DFT results

compound & system & method & remark & result \\
\hline
scission of surface-bound CH$_{3}$C(CH$_{2}$)(CH$_{3}$)N into surface-bound CH$_{3}$C(CH$_{3}$)N and CH$_{2}$ on Mo(110) & - & rev-vdW-DF2 & not checked against measurements & reaction energy (each species adsorbed separately) -0.21 eV \\
amorphous phase of In-Ga-Zn-O with 4:2:3 cation stoichiometry & In atom (bonded to 6 O; 3.51 Å from the defect) at interstitial H (charge +1; as a hydroxyl; nearest metals Zn at 2.3 Å, Zn at 2.4 Å, Zn at 2.4 Å, In at 2.5 Å and Ga at 3.0 Å) & DFT (r2SCAN) & not checked against measurements; a learned potential made the glass; without the cell's charged background, about 0.2 eV higher per unit of positive charge; with the core hole its sign may differ & initial-state In 1s binding-energy shift (relative to its element's mean in the defect-free film) -0.31 eV; initial-state In 1s binding-energy shift (relative to the same atom without the defect) 0.00 eV \\